DFT results

crystal	symmetry	functional	result
tetragonal Sr₂BiAs₂	P4/mbm	r2SCAN+rVV10	intraband plasma frequency 2.90 eV; root-mean-square Fermi velocity 3.94 ×10⁵ m/s; ρ_0λ product 30.1 ×10⁻¹⁶ Ω m²; smallest intraband plasma frequency 2.23 eV; largest intraband plasma frequency 3.90 eV; ρλ along the most favorable axis 22.8 ×10⁻¹⁶ Ω m²
Sc3Pd2Ga3	P-62m	r2SCAN	volume-specific absorption cross-section σ_abs/V of a small sphere in H₂O (400–700 nm) 18 μm²/μm³; volume-specific absorption cross-section σ_abs/V of a small sphere in H₂O (700–1350 nm) 4.5 μm²/μm³